Calculated properties

At the HSE06 level, the (1 1 0) surface plane of V5Cr4 (I4/mmm) (12.3 Å film) shows a work function of 4.99 eV.
At the SCAN+rVV10 level, the (11-20) surface of Mg3Pd (P63/mmc) (6.9 Å film) shows a work function of 4.00 eV.
At the PBEsol level, the (110) surface of NbMnCoGa (F-43m) (6.2 Å film) shows a work function of 4.56 eV.
According to HSEsol, the (11-20) surface of Mn2IrN (P-6m2) (6.6 Å film) (remark: doubtful: this k-mesh is coarse for a metal) has a work function of 4.10 eV.
At the r2SCAN level, the (11-20) surface plane of PtAuAg2 (R-3m) (8.4 Å film) shows a work function of 4.47 eV.
At the HSE06 level, the (110) surface of Co4Ga3Ge (P4/mmm) (10.0 Å film) (remark: doubtful) shows a work function of 4.16 eV.
At the r2SCAN level, the (1 0 0) surface plane of MgPt5Ag2 (I4/mmm) (7.9 Å film) shows a work function of 4.90 eV.
At the HISS level, the (1 1 0) surface plane of TaMn (Pm-3m) (10.7 Å film) (remark: doubtful) shows a work function of 4.90 eV.